formula & space group & method & remark & result \\
\hline
In$_{27}$Bi$_{25}$O(0 0 1) & P1 & PET-MAD, on structures that it relaxed and DFT didn't & on the InBi11 side of (001), O next to In, H to In and O & barrier to splitting adsorbed H2O by a learned potential, which relaxed the structures 0.20 eV; transition-state energy for splitting H2O by a learned potential, which relaxed the structures -0.23 eV \\
Li$_{2}$RhBi(1 1 0) & F$\bar{4}$3m & PET-MAD, on structures that it relaxed and DFT didn't & on (110), O next to Li, H to Rh & barrier to splitting adsorbed H2O by a learned potential, which relaxed the structures 0.03 eV; transition-state energy for splitting H2O by a learned potential, which relaxed the structures -1.01 eV; energy of H2O's fragments side by side by a learned potential, which relaxed the structures -1.56 eV \\